DFT results

When O4 Si1 Ti1 (#65) is calculated with DFT-PBEsol, the mh* (harmonic average over directions) is 1.778 m_0, the isotropic shear modulus μ (Hill approximation) is 149.7 GPa, the Young's modulus (Voigt–Reuss–Hill average) is 375.9 GPa, the Poisson's ratio (Hill) is 0.256 and the longitudinal wave speed cL in a polycrystal is 10.36 km/s.
We ran DFT-PBEsol on Ag2 Cl5 F1 Tc1 (#107) and found that its volume is 22.8 Å^3/atom.
When Ti2CoNiGe2 (Pmc21) is calculated with DFT-r2SCAN, the bulk modulus B0 is 175 GPa.
We ran DFT-PBEsol on Ge1 Pb2 S1 Sn2 Te4 (#44) (biaxial ε∥ = +1%, (001) plane) and found that its mh* (harmonic average over directions) is 0.097 m_0, its strain energy Es is 2.224 meV per atom and its mean in-plane stress (negative in compression) is 1.264 GPa.
When 27H-SiC (P3m1) (+1% biaxial strain in the (0001) plane) is calculated with DFT-HSE06, the unit cell dimension a is 3.104 Å, the c lattice constant is 67.72 Å, the mass density is 3.181 g cm⁻³, the average nearest-neighbor distance ⟨dNN⟩ is 1.889 Å, the minimum distance from C to its nearest neighbors is 1.887 Å and the first-shell C bond distance (max.) is 1.898 Å. Measurements on unstrained SiC (27H, P3m1) find a = 3.079, c = 67.996 Å. Measurements on unstrained SiC (6H, P63mc) find a density of 3.21 g/cm³ (calculated from cell, X-ray).
We ran PET-MAD-S 1.6+D3(BJ) (machine-learned potential) on Kr (#229) and found that its volume is 48.4 Å^3/atom.
When FePd5Sb (P4/mmm) is calculated with DFT-HSE06, the calculated energy gap is 0.00 eV.
When C2 F6 Si1 Ti6 (#162) is calculated with rev-vdW-DF2, the volume is 12.3 Å^3/atom.
We ran PET-OMat-S (machine-learned potential) on Hg3 Mg1 S1 Se3 (#156) and found that its volume is 28.9 Å^3/atom.
When Ni1 Pt3 S8 (#166) is calculated with r2SCAN+D3(BJ), the mass density is 6.537 g cm⁻³, the average nearest-neighbor distance ⟨dNN⟩ is 2.318 Å, the unit cell dimension a is 6.953 Å, the c lattice constant is 16.39 Å and the average of the 3 shortest interatomic distances from the S site is 2.352 Å.
We ran DFT-HSE06 on Al1 As2 Ga1 (#12) (constrained to the GaAlP2 lattice) and found that its calculated energy gap is 0.59 eV.
We ran MACE-MPA-0 (machine-learned potential) on Co5 Ga3 (#65) and found that its volume is 11.8 Å^3/atom.